First-principles data

Calculations on an aluminum-for-arsenic substitution (Al_{As}) in rhombohedral Y8ZnAs3Te4 (R-3m, #166) (1 in 6) with r2SCAN+rVV10 yield an average DOS within approximately ±0.4 eV of the Fermi level of 0.415 states/eV per atom. Calculations on AuBi (Fm-3m) with r2SCAN yield a formation energy of 0.02 eV/atom.